Computed values

At the r²SCAN on HSE06 geometries level, boron replacing gallium complexed with a vacancy on the arsenic sublattice in zinc-blende GaAs (charge state 0, total spin 1/2, point group approx. Cs) (remark: this charge is never the stable one) shows an integrated spin density summed over all As sites of 0.12 electrons, an integrated spin density summed over all B sites of 0.61 electrons and an integrated spin density summed over all Ga sites of 0.27 electrons. At the r²SCAN level, an O atom (neighbours Ga at 1.91 Å (which has 3 O), Ga at 2.06 Å (6 O), In at 2.16 Å (4 O), In at 2.29 Å (6 O); 3.27 Å from the defect) at an O vacancy holding one H (charge -1; as H on metal; the missing O was bonded to 1 In, 2 Ga and 1 Zn; nearest metals Ga at 1.8 Å, In at 1.9 Å, Ga at 2.3 Å, Zn at 2.3 Å and Ga at 3.5 Å) in amorphous 3:2:1 indium-gallium-zinc oxide (remark: not checked against measurements; a learned potential made the glass; metals trap two of the electrons, and in HSE06 such forms are almost never as stable as charge +1; without the cell's charged background, about 0.2 eV higher per unit of positive charge; with the core hole its sign may differ) shows an initial-state O 1s core-level shift (CLS) from the mean O binding energy in the defect-free film of 0.25 eV and an initial-state O 1s core-level binding energy shift relative to the same atom in the defect-free structure of -0.29 eV.